Calculated properties

Calculations on wolframite-type indium orthovanadate (ion: O, by: vacancy, directions: 1) with a learned potential (on structures that it relaxed and DFT didn't) yield a MLIP migration energy for vacancy-mediated O diffusion along the most favorable pathway of 0.77 eV. Calculations on ZnNi9O10 (space group P-1) (ion: O, by: vacancy, directions: 1) with a learned potential (on structures that it relaxed and DFT didn't) yield a MLIP migration energy for vacancy-mediated O diffusion along the most favorable pathway of 3.04 eV. With a learned potential (on structures that it relaxed and DFT didn't), we obtain for Mg₃NiO₄ (space group Pm3̄m) (ion: O, by: vacancy, directions: 1) a MLIP migration energy for vacancy-mediated O diffusion along the most favorable pathway of 2.29 eV. Calculations on BaMgO₂ (space group P3₁21) (ion: O, by: vacancy, directions: 1) with a learned potential (on structures that it relaxed and DFT didn't) yield a MLIP migration energy for vacancy-mediated O diffusion along the most favorable pathway of 1.07 eV. With a learned potential (on structures that it relaxed and DFT didn't), we obtain for hexagonal perovskite Ba₅Ta₄O₁₅ (ion: O, by: vacancy, directions: 1) a MLIP migration energy for vacancy-mediated O diffusion along the most favorable pathway of 1.42 eV. Calculations on CaNb₂O₆ (calcium metaniobate) (space group Pbcn) (ion: O, by: vacancy, directions: 1) with a learned potential (on structures that it relaxed and DFT didn't) yield a MLIP migration energy for vacancy-mediated O diffusion along the most favorable pathway of 0.87 eV. With a learned potential (on structures that it relaxed and DFT didn't), we obtain for ilmenite magnesium titanium trioxide (ion: O, by: vacancy, directions: 1) a MLIP migration energy for vacancy-mediated O diffusion along the most favorable pathway of 0.84 eV. Calculations on wolframite-type scandium orthoniobate (ion: O, by: vacancy, directions: 1) with a learned potential (on structures that it relaxed and DFT didn't) yield a MLIP migration energy for vacancy-mediated O diffusion along the most favorable pathway of 1.06 eV.